First-principles data

| formula | space group | case | functional | remark | gallium-69 contact hyperfine constant [MHz] | b(⁶⁹Ga) (axial hf term, A∥ = a + 2b) [MHz] |
|---|---|---|---|---|---|---|
| wurtzite GaN | #186 | Au-for-Ga substitution (Au_Ga), charge 0, spin 1, about Cs symmetry, nucleus: Ga with 4 N at 1.93 to 1.95 Å, 3.32 Å from the atom with the most spin, mean of 2 alike | HSE | the ground state is unsure; the isotropic part lacks core polarization | -29.6 | -0.53 |